{"formula": "C13H9BrO", "sg": "P-1", "xc": "r²SCAN+rVV10", "Br quadrupolar coupling constant CQ (absolute value) [MHz]": 541, "max. NQR freq. (Br) [MHz]": 272}
{"formula": "Ba2CrSnO6", "sg": "I4/mmm", "xc": "r²SCAN+U", "Cr quadrupolar coupling constant CQ (absolute value) [MHz]": 24.8, "max. NQR freq. (Cr) [MHz]": 12.4, "electric field gradient (EFG) Vzz at tin nuclei [×10²¹ V/m²]": -6.22, "EFG asymmetry parameter η at the Sn site": 0.02}
{"formula": "BaAgZnSb2", "sg": "I-4m2", "xc": "r²SCAN+rVV10", "Sb quadrupolar coupling constant CQ (absolute value) [MHz]": 205, "max. NQR freq. (Sb) [MHz]": 58.3}
{"formula": "BaTcH9", "sg": "P63/mmc", "xc": "DFT-r2SCAN", "Tc quadrupolar coupling constant CQ (absolute value) [MHz]": 4.97, "max. NQR freq. (Tc) [MHz]": 0.828}